At the HSE06 level, La on Al's site next to La on Al's site in alpha-Al2O3 (space group R-3c) shows a total magnetic moment in charge state +2 of 2 Bohr magnetons, a total magnetic moment in charge state +1 of 1 Bohr magnetons, a total magnetic moment in charge state 0 of 0 Bohr magnetons and a total magnetic moment in charge state -1 of 1 Bohr magnetons.
According to HSE06, Y on Ge's site in α-quartz GeO2 (space group P3121) (remark: Y_Ge can rearrange into a lower defect; the host may rearrange around Y_Ge(+1); another spin is within 0.1 eV) has a total magnetic moment in charge state +1 of 2 Bohr magnetons.
According to HSE06, the (Zr_{Al} + H_{i}) complex in wurtzite AlN (space group P63mc) has a total magnetic moment in charge state +2 of 0 Bohr magnetons, a total magnetic moment in charge state 0 of 0 Bohr magnetons and a total magnetic moment in charge state -1 of 1 Bohr magnetons.
According to HSE06, the (S_{C} + Ti_{Si}) complex in 4H-SiC has a total magnetic moment in charge state +2 of 0 Bohr magnetons, a total magnetic moment in charge state +1 of 1 Bohr magnetons and a total magnetic moment in charge state 0 of 2 Bohr magnetons.
According to HSE06, the (F_{O} + N_{O}) complex in rhombohedral perovskite LaAlO3 (remark: the host may rearrange around F_O–N_O(+3)) has a total magnetic moment in charge state +3 of 1 Bohr magnetons.
At the HSE06 level, Mg on Zr's site next to Y on Zr's site in monoclinic ZrO2 (space group P21/c) (remark: the host may rearrange around Mg_Zr–Y_Zr(+2)) shows a total magnetic moment in charge state +2 of 3 Bohr magnetons.
At the HSE06 level, B on Si's site next to a vacancy of Si in diamond cubic Si (space group Fd-3m) shows a total magnetic moment in charge state +1 of 0 Bohr magnetons and a total magnetic moment in charge state 0 of 1 Bohr magnetons.
According to HSE06, Sc on Hf's site next to Ta on Hf's site in HfO2 (space group Pca21) (remark: some electrons of Sc_Hf–Ta_Hf(-8) may be the host's own; Sc_Hf–Ta_Hf(-8) may not be converged) has a total magnetic moment in charge state -8 of 0 Bohr magnetons.
According to HSE06, the (C_{O} + S_{O}) complex in α-quartz SiO2 (remark: the host may rearrange around C_O–S_O(+2)) has a total magnetic moment in charge state +2 of 0 Bohr magnetons.
According to HSE06, the (N_{O} + V_{In}) complex in InGaZnO4 (space group P2/m) (long-range-ordered alloy) has a total magnetic moment in charge state +1 of 1 Bohr magnetons, a total magnetic moment in charge state 0 of 2 Bohr magnetons and a total magnetic moment in charge state -3 of 1 Bohr magnetons.
According to HSE06, C on Si's site next to interstitial H in zinc-blende SiGe (space group F-43m) (an ordered alloy) (remark: C_Si–H_i can rearrange into a lower defect) has a total magnetic moment in charge state 0 of 1 Bohr magnetons.
At the HSE06 level, Si on N's site next to Ti on Si's site in beta-Si3N4 (space group P63/m) (remark: some electrons of Si_N–Ti_Si(-4) may be the host's own; Si_N–Ti_Si(-4) may not be converged) shows a total magnetic moment in charge state -4 of 1 Bohr magnetons.